compound	space group	system	theory	remark	result
gas-phase ion-pair formation e⁻ + MoO2(OiPr) → MoO2⁻ + OiPr⁺ (rearranged) + e⁻	-	-	B2GP-PLYP-D3(BJ)//ωB97X-D3(BJ)	not checked against measurements	minimum energy thermochemically required for the reaction at 0 K 8.42 eV
surface-fluorinated α-Al2O3(0001), 15.3 F nm⁻²	-	ligand transfer F* + SiHCl(CH3)2 → H* + SiFCl(CH3)2, which hands H to a top Al atom (originally bonded to 3 O and 3 F), 1.37 nm² slab cell	ωB97M-V//r2SCAN+rVV10	not checked against measurements	reactant adsorption energy before reaction (negative means binding) -0.32 eV; E_rxn, isolated reactants to isolated products 0.72 eV; ΔE_rxn (separated reactants → adsorbed products, before desorption) 0.34 eV; desorption energy of the product molecule 0.38 eV
O-O dimer formed by self-trapped holes (peroxide, defect charge +2) in an amorphous oxide with cation ratio In:Ga:Zn = 2:1:3	-	on atoms within a few Å of an O site at the top of the valence band, originally bonded to Zn at 1.93 Å, Zn at 1.95 Å, Zn at 2.00 Å, In at 2.52 Å, Fermi level at the conduction band minimum, against the perfect film	DD-PBE0	a learned potential made the glass; not checked against measurements, and a related check on crystals missed; one site in one model	charged-state formation energy (q = +2) 3.42 eV
diamond cubic Si	Fd-3m	Al on Si's site next to interstitial Ni, charge 0, spin 1/2, about Cs symmetry, nucleus: Al with 1 Ni at 2.36 Å and 4 Si at 2.39 to 2.56 Å, part of the defect, 2.36 Å from the atom with the most spin	PBEsol on HSE06 geometries	the isotropic part lacks core polarization	isotropic component of the aluminum-27 hyperfine interaction 7.86 MHz; axial hyperfine coupling constant b of ²⁷Al with A∥ = a + 2b 9.94 MHz
beta-Si3N4	P63/m	As on Si's site, net spin 1 μB at charge -4 and 0 μB at charge -5	HSE	it has rearranged away from the named sites; one charge is never the lowest (negative U); an unsure charge correction; the carrier changes its orbital on the way; such barriers missed their lab check, and real ones can be far lower	classical barrier to electron trapping by the defect in charge state -4, from configuration-coordinate curves 0.16 eV; Marcus-theory energy barrier to electron capture, initial charge -4 0.11 eV
Ru(0001) (clean surface)	-	reaction Ru(EtCp)2 → C14H17Ru* + H* (by C-H scission; Ru(EtCp)2 = bis(ethylcyclopentadienyl)ruthenium) at a full inhibitor layer of 1-hexyne (bound by BuCCH → C6H9* + ½ H2; 6.3 per nm²), less one molecule per cell,, in-plane cell area 1.57 nm²	optB88-vdW//r2SCAN+rVV10	not checked against measurements	transition-state energy relative to the separated reactants 2.09 eV; activation barrier relative to the adsorbed state 2.91 eV; TS energy on the inhibited surface relative to that on the uninhibited surface, each at its best site 3.77 eV; E(adsorbed products) − E(separated reactants) 1.89 eV
gaseous Ge(O)Me2	-	name: dimethyloxogermanium	binary-encounter-Bethe (BEB) theory on Hartree-Fock orbitals with an ωB97M-V threshold	not checked against measurements	electron-impact total ionization cross section (TICS) at 70 eV 10.4 Å²; electron-impact total ionization cross section (TICS) at 100 eV 10.2 Å²; electron-impact total ionization cross section (TICS) at 200 eV 8.14 Å²; electron-impact total ionization cross section (TICS) at 500 eV 4.79 Å²; electron-impact total ionization cross section (TICS) at 1000 eV 2.90 Å²
gaseous Zr(NMe2)3	-	name: tris(dimethylamido)zirconium	PBE0-D3(BJ)//ωB97X-D3(BJ)	not checked against measurements; more diffuse functions might bind the anion more	AEA 0.08 eV; VDE of the anion 0.04 eV